Task: estimate the HSE06 on r2SCAN geometries result for a periodically ordered alloy containing 1 Sn_Si per 8 Si lattice sites in silicon [Fd3̄m, No. 227] (neutral Si7Sn cell of symmetry P-43m, in shear on (111) along [11-2], other stresses relaxed) (remark: not checked against measurements; a rough estimate, from a coarse k-mesh; earlier instabilities weren't tested).
Answer: estimated ideal shear strength (ISS) at the peak strain from r2SCAN 7.64 GPa